{"formula": "Fe6BSi2", "sg": "P-62m", "xc": "PET-OMat-S (machine-learned potential)", "minimum optical phonon frequency ω_min at the Γ point (imaginary modes negative) [1/cm]": 93.27}
{"formula": "BaP2O6", "sg": "#15", "xc": "SevenNet-0 (machine-learned potential)", "minimum optical phonon frequency ω_min at the Γ point (imaginary modes negative) [1/cm]": 66.91}
{"formula": "Y3CuO", "sg": "#127", "xc": "DFT-LDA", "minimum optical phonon frequency ω_min at the Γ point (imaginary modes negative) [1/cm]": 60.30}
{"formula": "Hf6MoCu", "sg": "Pmmm", "xc": "DFT (PBEsol)", "minimum optical phonon frequency ω_min at the Γ point (imaginary modes negative) [1/cm]": 68.07}
{"formula": "HgGaSbTe", "sg": "#160", "xc": "SevenNet-l3i5 (machine-learned potential)", "minimum optical phonon frequency ω_min at the Γ point (imaginary modes negative) [1/cm]": 26.78}
{"formula": "PbHg2SSe2", "sg": "Cmc21", "xc": "PET-MAD-S 1.6 (machine-learned potential)", "minimum optical phonon frequency ω_min at the Γ point (imaginary modes negative) [1/cm]": 17.33}
{"formula": "Y4AlS3", "sg": "#139", "xc": "HSEsol", "minimum optical phonon frequency ω_min at the Γ point (imaginary modes negative) [1/cm]": 103.8}
{"formula": "Co2PdSi2", "sg": "#127", "xc": "DFT (PBEsol)", "minimum optical phonon frequency ω_min at the Γ point (imaginary modes negative) [1/cm]": 25.63}
{"formula": "CdGe3C2", "sg": "#156", "xc": "PET-OMat-S (machine-learned potential)", "minimum optical phonon frequency ω_min at the Γ point (imaginary modes negative) [1/cm]": 68.41}
{"formula": "Na2TiF6", "sg": "#162", "xc": "DFT (PBEsol)", "minimum optical phonon frequency ω_min at the Γ point (imaginary modes negative) [1/cm]": 50.46, "average ε_∞": 2.243, "n_∞ (orientational average)": 1.498, "n_e − n_o": 0.014, "experimental value": "Na2TiF6 (P321): refractive index = 1.412 (at 589 nm, least principal value)"}
{"formula": "WTiSn2S8", "sg": "#12", "xc": "PET-OMAD-S (machine-learned potential)", "minimum optical phonon frequency ω_min at the Γ point (imaginary modes negative) [1/cm]": 16.95}
{"formula": "CrIrCoSn", "sg": "#216", "xc": "SevenNet-0 (machine-learned potential)", "minimum optical phonon frequency ω_min at the Γ point (imaginary modes negative) [1/cm]": -26.55}
{"formula": "Sr2UCdO6", "sg": "#225", "xc": "r2SCAN meta-GGA", "minimum optical phonon frequency ω_min at the Γ point (imaginary modes negative) [1/cm]": -204.3}
{"formula": "TlIrS2", "sg": "#194", "xc": "DFT (PBEsol)", "minimum optical phonon frequency ω_min at the Γ point (imaginary modes negative) [1/cm]": 19.08}
{"formula": "La3RuAl", "sg": "#69", "xc": "PET-OMat-S (machine-learned potential)", "minimum optical phonon frequency ω_min at the Γ point (imaginary modes negative) [1/cm]": 42.78}
{"formula": "UCuGa", "sg": "#194", "xc": "SevenNet-0 (machine-learned potential)", "minimum optical phonon frequency ω_min at the Γ point (imaginary modes negative) [1/cm]": 43.27}